Compound  Space group  System  Method  Remark  Result
amorphous GaZnO_x (Ga/Zn = 1/1)  -  O atom (bonded to 2 Ga and 1 Zn; 2.99 Å from the defect) at an O vacancy holding one H (charge +1; as H on metal; the missing O was bonded to 2 Ga and 2 Zn; nearest metals Ga at 1.8 Å, Ga at 2.1 Å, Zn at 2.4 Å, Zn at 2.4 Å and Zn at 3.5 Å)  r²SCAN  not checked against measurements; a learned potential made the glass; without the cell's charged background, about 0.2 eV higher per unit of positive charge; with the core hole its sign may differ  initial-state chemical shift of the O 1s binding energy from its mean in the defect-free film 0.06 eV; initial-state O 1s core-level binding energy shift relative to the same atom in the defect-free structure -0.06 eV
o-hafnium dioxide  Pca2_1, orthorhombic  fluorine–yttrium complex (F_O–Y_Hf), most favourable atomic arrangement for each defect charge  HSE  not checked against measurements  (0/2−) level relative to the valence band maximum 5.64 eV; pressure coefficient of ε(0/-2) − EV 14 meV/GPa; pressure coefficient of EC − ε(0/-2) -5 meV/GPa
the reaction SiH3CH3* → CH3* + SiH3* on Ni/Si-terminated NiSi(010) (axes b < a < c)  -  -  harmonic transition-state theory on RPBE//rev-vdW-DF2  -  log10 kf(200 °C) in s⁻¹ 1.1; log10 kf(300 °C) in s⁻¹ 3.1; log10 kf(400 °C) in s⁻¹ 4.5; log10 of the reactive sticking probability at 300 °C -12.1
bare Nb(110) surface  -  ordered monolayer of the thiol C8H18S (R-SH → RS* + ½ H2, R = octyl), 3.72 × 10¹⁴ molecules/cm², 2 per cell  rev-vdW-DF2  -  number of gauche defects in the chains 0 per cell; mean number of adsorbate–substrate bonds 4 per molecule; mean d(S_mol–Nb_surf) 2.60 Å
silicon-rich hydrogenated amorphous silicon nitride (SiN:H) with 13% H (modelled as Si52N56H16)  -  reaction Si-H + NH3 → Si-NH2 + H2 of one molecule with one Si-H bond, at one 1.48 Å bond picked as typical, with the attacked Si bonded to H at 1.48, N at 1.75, N at 1.77 and Si at 2.41 Å, and the leaving H to 1 Si  PBE0-D3(BJ) on r2SCAN+rVV10 geometries  not checked against measurements; the glass is a bond-switching model; other bonds change too  E(pre-reaction complex) − E(empty glass) − E(free molecule) -0.72 eV
diffusion of the interstitial B along the Σ5 (210)[001] symmetric tilt grain boundary in fluorite NiSi2  -  -  RPBE  not checked against measurements; a path might leave an antisite behind  migration energy along [001] 1.51 eV; migration energy along [1-20] 1.51 eV
H penetration into Pd(111)  -  weakest-bound adatom at 15.1 H/nm² coverage (9 per cell), other adatoms staying on the surface, most stable surface site → most stable site within 2.15 Å below the surface, tunneling neglected  BEEF-vdW + harmonic transition-state theory on rescaled rev-vdW-DF2 geometries and vibrations  not checked against measurements  decadic logarithm of the 200 °C rate coefficient in s⁻¹ 8.8; decadic logarithm of the 300 °C rate coefficient in s⁻¹ 9.5; decadic logarithm of the 400 °C rate coefficient in s⁻¹ 10.1
CO adsorbed on AlN(10-10), with one F on each top Al and one H on each top N  -  not dissociated, surface concentration 1.08E14 cm-2  r2SCAN+rVV10  -  shortest non-bonded adsorbate C to surface H distance 2.54 Å; largest change in C–O bond distance upon adsorption -0.003 Å
O interstitial near where Al2O3 meets the (0001) face of Al0.25Ga0.75N  -  5.4 Å into the Al0.25Ga0.75N from interface 2, the N face, (000-1), of Al0.25Ga0.75N against Al2O3, bonded to 2 Al + 2 Ga at charge +2, bonded to 2 Al + 1 N at charge 0  HSE  one site in one model; includes a wider rearrangement of the stack; the defect moves or rebonds away from this site; this method missed its lab check  thermodynamic charge transition level ε(+2/0) referenced to the Al0.25Ga0.75N valence band maximum 1.38 eV; trap depth below the Al0.25Ga0.75N conduction band edge, +2/0 transition 2.34 eV; +2/0 CTL referenced to the VBM of amorphous Al2O3 2.42 eV; trap level (+2/0) below EC of a-Al2O3 3.01 eV
the reaction MoCp(CO)2(NO)* → MoCp(CO)2* + NO* on Mo(321) precovered with 1.8 (Cp) per nm²  -  1.67 nm² cell  harmonic transition-state theory on RPBE//rev-vdW-DF2  an adsorbed state may be short-lived; the saddle has no imaginary mode on a rigid slab; may be too fast, as any rise to the separated fragments isn't counted  log10 kf(200 °C) in s⁻¹ 1.7; log10 kf(300 °C) in s⁻¹ 3.6; log10 kf(400 °C) in s⁻¹ 5.0
amorphous GaZnO_x (Ga/Zn = 2/1)  -  O atom (bonded to 1 Ga and 3 Zn; 3.51 Å from the defect) at an O vacancy (charge 0; the missing O was bonded to 2 Ga and 1 Zn; nearest metals Ga at 1.5 Å, Ga at 1.5 Å, Zn at 2.3 Å, Ga at 2.9 Å and Ga at 3.3 Å)  LAK on r2SCAN geometries  such values missed their lab check; a learned potential made the glass  electric quadrupole coupling constant C_Q of the O-17 nucleus 2.62 MHz
zircon-type hafnium orthosilicate  -  substitutional iron impurity at the hafnium site (Fe_Hf), spin-polarized, total moment 7 μB at charge state +1 and 6 μB at charge state 0, not the lowest-energy structure but a metastable one at charge state +1  HISS  the spin is unsure; from an extrapolated curve; such values missed their lab check  ΔE_rel at q = +1, initial geometry q = 0 1.38 eV; dimensionless Huang–Rhys coupling constant S for the defect relaxing in charge state +1 from its charge 0 geometry 39
hydroxylated (111) surface of bixbyite-type In2O3 with a bridging OH coverage of 3.4 nm⁻²  -  Cl atom (in Cl5Si2; bonded to Si; one of 4 alike) of the adsorbed product of the step O-H* + Si2Cl6 → O-Si(SiCl3)Cl2* + HCl (SiCl3 = trichlorosilyl), areal coverage of 0.56 per square nanometer  HSE06 ΔSCF on r2SCAN+rVV10 geometries  its lab check passed, but had no case like this; the product may have lower forms  Cl 2p3/2 core-level binding energy (CLBE, from the surface's pre-adsorption vacuum level, aligned to one measured peak) 204.06 eV
ordered Mg0.75Cd0.25Te  P-43m, cubic  substitutional palladium impurity at the cadmium site (Pd_Cd), atomically ordered alloy, each species in equilibrium with its pure elemental phase  rev-vdW-DF2 with HSE06 band edges  not checked against measurements  midgap formation energy 2.00 eV; q minimizing the formation energy E_f(q) at EF = Eg/2 above the VBM -1 e
H2O2/β-Si3N4(0001) (clean surface)  -  coverage 0.67 per nm², reacted: split into 2 × OH (on Si), 1 O-O bond opened  rev-vdW-DF2//r2SCAN+rVV10  not checked against measurements; the surface is metastable, as it has a lower form; other products may be lower  reaction energy for chemisorption from the gas, with reaction at the surface (negative = exothermic) -6.20 eV
interstitial O at the coincidence interface of RhAl(110) with O-terminated α-quartz SiO2(0001)  -  one solute atom per 1.25 nm², matched at 10:6 surface cells, rotated by 0°, SiO2 strained by 0.9% and -1.1%  r²SCAN  this method missed its lab check; an idealized interface, with no sites tried inside the SiO2; the partner has distorted; the conductor would break within itself first; the fracture surfaces are metastable; the bare oxygen-rich face may have a lower form  ΔW_sep per solute atom (Rice-Wang), solute on the RhAl fracture surface, negative for embrittlement -1.76 eV; segregation-induced change in W_sep per unit area (solute staying on the RhAl fracture surface) -0.22 J/m^2